Computed values

- gaseous tetraethoxygermane (Ge(OEt)4), C atom (bonded to 3 H and C; one of 4 alike), single molecule in vacuum: RPBE ΔSCF on r²SCAN+rVV10 geometries C 1s binding energy (referenced to the vacuum level, calibrated to one measured line) 290.38 eV, C 1s binding energy shift relative to C bonded to 4 H in gas-phase CH4 -0.46 eV
- surface of dried amorphous SiO2, with exposed Si atoms under strain and 1.4 free OH per square nanometre, C atom (bonded to 3 H and C; one of 2 alike) of intact adsorbed AlMe2(OiPr), coverage = 0.69/nm2: r²SCAN ΔSCF on r²SCAN+rVV10 geometries (remark: its lab check passed, but had no case like this; one small patch, and a learned potential made the glass; the surface is metastable, as it has a lower form; at best metastable, as a reacted form is lower) C 1s binding energy (referenced to the vacuum level of the adsorbate-free surface, calibrated to one measured line) 290.89 eV
- gaseous methoxo(methyl)bis(methylcyclopentadienyl)zirconium (Zr(MeCp)2Me(OMe)), C atom (bonded to 3 C and Zr; one of 2 alike), single molecule in vacuum: HSE06 ΔSCF on r²SCAN+rVV10 geometries (remark: its lab check passed, but lacked some of these elements) C 1s binding energy (referenced to the vacuum level, calibrated to one measured line) 290.03 eV, C 1s binding energy shift relative to C bonded to 4 H in gas-phase CH4 -0.81 eV
- bare Si(100), with buckled dimers (p(2×2)), C atom (in C4H10Ga; bonded to 2 H, C and Ga; one of 2 alike) of reacted GaEt3 (split into C4H10Ga (on Si) and C2H5 (on Si)), coverage 0.85 per nm²: PBEsol ΔSCF on r²SCAN+rVV10 geometries (remark: its lab check passed, but had no case like this; other products may be lower) C 1s binding energy (referenced to the vacuum level of the adsorbate-free surface, calibrated to one measured line) 288.81 eV
- aminated m-HfO2(001) (3.8 μ-NH2 nm⁻², 3.8 μ-OH nm⁻²), C atom (bonded to 2 H, C and S) of intact adsorbed EtSH, coverage = 0.95/nm2: r²SCAN ΔSCF on r²SCAN+rVV10 geometries (remark: its lab check passed, but had no case like this; the surface is metastable, as it has a lower form) C 1s binding energy (referenced to the vacuum level of the adsorbate-free surface, calibrated to one measured line) 290.67 eV
- clean Ir(111) surface, C atom (in CH3; bonded to 3 H, and to Ir of the surface) of the adsorbed product of the step NMe2* → NMe* + CH3* (earlier: NMe2 is adsorbed alone), coverage = 0.98/nm2: RPBE ΔSCF on r²SCAN+rVV10 geometries (remark: its lab check passed, but had no case like this; the product may have lower forms) BE(C 1s) relative to the Fermi edge with single-line experimental calibration 282.83 eV
- clean Ru(0001) surface, C atom (bonded to 3 H and C) of intact adsorbed SiMe3(OEt), coverage = 0.99/nm2: RPBE ΔSCF on r²SCAN+rVV10 geometries (remark: its lab check passed, but had no case like this; at best metastable, as a reacted form is lower) BE(C 1s) relative to the Fermi edge with single-line experimental calibration 284.75 eV
- clean W(110) surface, C atom (bonded to H and 2 N, and to W of the surface) of intact adsorbed imidazole, coverage = 0.88/nm2: PBEsol ΔSCF on r²SCAN+rVV10 geometries (remark: its lab check passed, but had no case like this) BE(C 1s) relative to the Fermi edge with single-line experimental calibration 285.38 eV